According to HSE06@PBE, a nanosheet of As2Se3 has an ionization potential (IP) of 5.6 eV.

According to MACE-MPA-0+D3(BJ) (machine-learned potential), neutral cadmium on the tin site (site 2 of 2) in MgCdSn2O6 (R3, No. 146) (40-atom cell, from the pure elements) has a formation energy of 4.7 eV.

At the PBE+D3(BJ) level, a nanosheet of In4Se3S (Cm, No. 8) (2 layers) (remark: doubtful) shows a conduction band minimum below the vacuum level of 4.7 eV.

At the PW91 level, the (100) surface of TaTiSi2 (Cmmm) (3.6 Å film) (remark: doubtful) shows a N(E) within ~0.2 eV of EF of 1.172 states/eV per atom.

According to r2SCAN meta-GGA, arsenic incorporated on the silicon sublattice (next to 4 Ge, 1 Mo, 1 Si and 4 W) in W2MoGe2Si4 (Imm2, No. 44) (1 in 12) has an a of 3.257 Å, a lattice constant b of 9.771 Å, a length of lattice vector c of 7.959 Å, a mean dopant–neighbour distance over the 10 closest atoms of 2.681 Å and a volumetric strain based on volume per atom of 0.948 %.

At the DFT (PBE) level, the HfZrO4 (110) surface (I4_1/a, No. 88) (5.3 Å film) shows a surface formation energy of 1.6 J/m^2.

At the PBE+D3(BJ) level, silicon incorporated on the antimony sublattice (3-fold site) in Sb2SSeI2 (Pmn2_1, No. 31) (1 in 8) shows a total spin magnetic moment of the cell of 1 μB and a maximum atom-resolved spin moment of 0.222 μB.

At the DFT-LDA level, copper incorporated on the cadmium sublattice in CdCr2S4 (I4_1/amd, No. 141) (1 in 4) shows an a of 7.012 Å, a length of lattice vector c of 9.932 Å, a mean dopant–neighbour distance over the 4 closest atoms of 2.262 Å and a volumetric strain based on volume per atom of -3.305 %.